{"compound": "HfZrO4", "space_group": "P-1", "system": "interstitial Al, an ordered alloy", "method": "HSE06 hybrid DFT", "remark": "a lower state may be missing; a further charge may be stable; this method missed its lab check", "maximum stable charge state [e]": 3, "lowest stable defect charge state [e]": -1}